DFT results

crystal & symmetry & functional & result \\
\hline
Ti$_3$Zn$_2$Si & P4/mmm & SevenNet-0 (machine-learned potential) & E$_{form}$ -0.47 eV/atom \\
Sc$_6$Ru$_2$LiAg$_3$ & I4mm & r²SCAN+rVV10 & near-Fermi-level density of states (DOS, window half-width ≈ 0.4 eV) 0.668 states/eV per atom; energy of mixing ΔE$_{mix}$ (reference states: Sc$_3$RuAg$_2$ and Sc$_3$RuLi$_2$, both in space group P4/mmm) -14.86 meV atom⁻¹ \\
CaAg$_2$InS$_4$ & I$\bar{4}$2m & DFT-r2SCAN & cell volume per atom 22.1 Å³/atom \\
MgTiN2 & R-3m & DFT-r2SCAN & cell volume per atom 9.8 Å³/atom \\